DFT results

We ran PBEsol on BaSrZr2O6 [Fm-3m] (+1.6% biaxial strain in the (111) plane) and found that its strain energy is 6.330 meV atom⁻¹ and its average in-plane normal stress (+ tensile, − compressive) is 4.549 GPa.
When zinc-blende BP [F-43m] (-3% biaxial strain in the (001) plane) is calculated with GFN1-xTB (tight binding), the strain energy is 24.36 meV atom⁻¹ and the average in-plane normal stress (+ tensile, − compressive) is -11.37 GPa.